First-principles data

compound, space group, case, functional, remark, result
corundum (aluminium oxide), -, "V_O–V_O center, charge -1, spin 1/2, about Ci symmetry, nucleus: Al with 6 O at 1.84 to 1.98 Å, 5.52 Å from the atom with the most spin, mean of 2 alike", r²SCAN on HSE06 geometries, -, ²⁷Al quadrupolar coupling constant 2.45 MHz; spin density integrated over the atom's Voronoi cell 0.003 electrons
wurtzite aluminium nitride, "P63mc, no. 186", "V_Al, charge -2, spin 1/2, about Cs symmetry, nucleus: Al with 4 N at 1.87 to 1.90 Å, 1.87 Å from the atom with the most spin, mean of 2 alike", PBEsol on HSE06 geometries, -, ²⁷Al quadrupolar coupling constant 3.76 MHz; spin density integrated over the atom's Voronoi cell 0.002 electrons
sinoite (disilicon dinitride oxide), -, "Al_Si, charge 0, spin 1/2, about C1 symmetry, nucleus: Al with 1 O at 1.69 Å and 3 N at 1.80 to 1.93 Å, part of the defect, 1.93 Å from the atom with the most spin", r²SCAN on HSE06 geometries, -, ²⁷Al quadrupolar coupling constant 12.0 MHz; spin density integrated over the atom's Voronoi cell -0.007 electrons
elemental silicon-I, -, "V_Si–Al_Si center, charge 0, spin 1/2, about C2h symmetry, nucleus: Al with 6 Si at 2.75 to 2.80 Å, part of the defect, 2.75 Å from the atom with the most spin", HSE06 hybrid DFT, sensitive to the k-mesh, ²⁷Al quadrupolar coupling constant 1.98 MHz; asymmetry parameter η 0.32; spin density integrated over the atom's Voronoi cell 0.011 electrons; s-orbital spin population in the atom's PAW sphere -0.009 electrons; atomic p spin population ρp (PAW sphere) -0.011 electrons; d-projected spin magnetization within the atom's PAW sphere 0.011 electrons
β-trisilicon tetranitride, -, "V_N–Al_Si center, charge +1, spin 1/2, on the N site with 3 Si at a mean 1.73 Å, about Cs symmetry, nucleus: Al with 3 N at 1.77 Å, part of the defect, 3.46 Å from the atom with the most spin", PBEsol on HSE06 geometries, this charge is never the stable one, ²⁷Al quadrupolar coupling constant 29.0 MHz; spin density integrated over the atom's Voronoi cell 0.085 electrons
rutile stannic oxide, "P42/mnm, no. 136", "Al_Sn, charge 0, spin 1/2, about C2v symmetry, nucleus: Al with 6 O at 1.85 to 2.12 Å, part of the defect, 2.12 Å from the atom with the most spin", HSE06 hybrid DFT, -, ²⁷Al quadrupolar coupling constant -3.34 MHz; asymmetry parameter η 0.23; spin density integrated over the atom's Voronoi cell -0.007 electrons; s-orbital spin population in the atom's PAW sphere -0.001 electrons; atomic p spin population ρp (PAW sphere) -0.003 electrons; d-projected spin magnetization within the atom's PAW sphere -0.002 electrons
α-gallium(III) nitride, -, "V_Ga–Al_Ga center, charge 0, spin 3/2, about Cs symmetry, nucleus: Al with 4 N at 1.87 to 1.91 Å, part of the defect, 4.7 Å from the atom with the most spin", PBEsol on HSE06 geometries, -, ²⁷Al quadrupolar coupling constant 3.16 MHz; spin density integrated over the atom's Voronoi cell 0.003 electrons